| Crystal | Case | Functional | Remark | Result |
|---|---|---|---|---|
| thermal ALD of CuAl on Al/Cu-terminated η2-CuAl(001) (axes b < c < a) from Cu(P(CH3)3)Cp, then AlI3, then H2 | doses: 10 Pa for 2 s then 100 Pa for 10 s then 100 Pa for 10 s, with 5 s purges | a mean-field microkinetic model on r²SCAN+rVV10//rev-vdW-DF2 (worse than guessing on published processes) | this model missed its lab check; the precursor already loosens a ligand as it lands; the model has no sink for the precursor's carbon, so any that stays limits growth; self-limited growth, off the film's composition | net Al growth per cycle (100 °C) -0.0087 atoms/nm²; net Cu growth per cycle (100 °C) 0.24 atoms/nm² |
| NiAl-on-NiAl(100) thermal ALD (Al-terminated starting surface, NiCl2 pulse then Al(CH3)3 pulse) | doses: 10 Pa for 2 s then 100 Pa for 10 s, with 5 s purges | a mean-field microkinetic model on optB88-vdW//rev-vdW-DF2 (worse than guessing on published processes) | this model missed its lab check; growth may be false or begin too cold, as the functionals may put it too far downhill; growth from the precursor alone may be false; saturation is unsure, as dense layers rebuild the surface; no growth of NiAl, with solid C favoured; not yet steady; a gap in growth may be false, as a full layer can jam in the model | net Al growth per cycle (100 °C) 0.00 atoms/nm²; net Ni growth per cycle (100 °C) 0.060 atoms/nm² |
| thermal ALD of RuAl on Al/Ru-terminated RuAl(110) from Ru(acac)3, then Al(CH3)3 | doses: 10 Pa for 2 s then 100 Pa for 10 s, with 5 s purges, acac: acetylacetonate | a mean-field microkinetic model on rev-vdW-DF2 (worse than guessing on published processes) | this model missed its lab check; the precursor already loosens a ligand as it lands; the model has no sink for the precursor's carbon, so any that stays limits growth; no growth of RuAl, with solid C favoured; that may be false, as this functional puts deposition too far uphill; not yet steady | net Al growth per cycle (100 °C) 0.018 atoms/nm²; net Ru growth per cycle (100 °C) 0.00 atoms/nm² |
| thermal ALD of CuAl2 on Al/Cu-terminated θ-CuAl2(101) from Cu(P(CH3)3)(acac), then Al(CH3)3, then H2 | doses: 10 Pa for 2 s then 100 Pa for 10 s then 100 Pa for 10 s, with 5 s purges, acac: acetylacetonate | a mean-field microkinetic model on rev-vdW-DF2 (worse than guessing on published processes) | this model missed its lab check; growth from the precursor alone may be false; the precursor already loosens a ligand as it lands; the model has no sink for the precursor's carbon, so any that stays limits growth; saturation is unsure, as dense layers rebuild the surface; no growth of CuAl2, with solid C favoured; that may be false, as this functional puts deposition too far uphill | net Al growth per cycle (100 °C) -0.010 atoms/nm²; net Cu growth per cycle (100 °C) 0.00 atoms/nm²; net Al growth per cycle (200 °C) 0.00 atoms/nm²; net Cu growth per cycle (200 °C) 0.00 atoms/nm² |
| thermal ALD of IrAl on Al/Ir-terminated IrAl(110) from Ir(EtCp)(cod), then Al(CH3)2Cl, then H2 | doses: 10 Pa for 2 s then 100 Pa for 10 s then 100 Pa for 10 s, with 5 s purges, cod: 1,5-cyclooctadiene | a mean-field microkinetic model on r²SCAN+rVV10//rev-vdW-DF2 (worse than guessing on published processes) | this model missed its lab check; the model has no sink for the precursor's carbon, so any that stays limits growth; saturation is unsure, as dense layers rebuild the surface; no growth of IrAl; that may be false, as this functional puts deposition too far uphill; not yet steady | net Al growth per cycle (300 °C) 0.019 atoms/nm²; net Ir growth per cycle (300 °C) 0.015 atoms/nm²; net Al growth per cycle (400 °C) 0.00 atoms/nm² |
| thermal ALD cycle Rh(CH2CHCH2)3 → purge → Al(CH3)3 → purge for RhAl on the Al/Rh-terminated (110) surface of RhAl | doses: 10 Pa for 2 s then 100 Pa for 10 s, with 5 s purges | a mean-field microkinetic model on r²SCAN+rVV10//rev-vdW-DF2 (worse than guessing on published processes) | this model missed its lab check; the model has no sink for the precursor's carbon, so any that stays limits growth; the cycles deposit an excess of the co-reactant's metal, with solid C favoured; the co-reactant alone keeps depositing its own metal | net Al growth per cycle (400 °C) 5.8 atoms/nm² |
| thermal ALD of ZrAl3 on Al-terminated D023-ZrAl3(110) from Zr(N(CH3)2)4, then Al(CH3)2Cl, then H2 | doses: 10 Pa for 2 s then 100 Pa for 10 s then 100 Pa for 10 s, with 5 s purges | a mean-field microkinetic model on RPBE//rev-vdW-DF2 (worse than guessing on published processes) | this model missed its lab check; growth from the precursor alone may be false; the model has no sink for the precursor's carbon, so any that stays limits growth; saturation is unsure, as dense layers rebuild the surface; no growth of ZrAl3; that may be false, as this functional puts deposition too far uphill | net Al growth per cycle (100 °C) 0.00 atoms/nm²; net Zr growth per cycle (100 °C) 0.00 atoms/nm² |
| thermal ALD of Ni2Al3 on Al-terminated Ni2Al3(10-11) using Ni(Me-amd)2 followed by Al(CH3)3 | doses: 10 Pa for 2 s then 100 Pa for 10 s, with 5 s purges, Me-amd: N,N'-dimethylacetamidinate | a mean-field microkinetic model on r²SCAN+rVV10//rev-vdW-DF2 (worse than guessing on published processes) | this model missed its lab check; growth from the precursor alone may be false; the precursor already loosens a ligand as it lands; the model has no sink for the precursor's carbon, so any that stays limits growth; saturation is unsure, as dense layers rebuild the surface; the cycles deposit an excess of the co-reactant's metal, off the film's composition, with solid C favoured; the co-reactant alone keeps depositing its own metal; the cycles swing, perhaps falsely, and their mean is taken | net Al growth per cycle (400 °C) 68 atoms/nm²; net Ni growth per cycle (400 °C) 3.0 atoms/nm² |
| thermal ALD of CoAl on Al/Co-terminated CoAl(110) from Co(tmeda)Cl2, then AlI3, then H2 | doses: 10 Pa for 2 s then 100 Pa for 10 s then 100 Pa for 10 s, with 5 s purges, tmeda: tetramethylethylenediamine | a mean-field microkinetic model on r²SCAN+rVV10//rev-vdW-DF2 (worse than guessing on published processes) | this model missed its lab check; the model has no sink for the precursor's carbon, so any that stays limits growth; the slab's lower magnetic state isn't used; no growth of CoAl; that may be false, as this functional puts deposition too far uphill | net Al growth per cycle (100 °C) 0.00 atoms/nm²; net Co growth per cycle (100 °C) 0.00 atoms/nm² |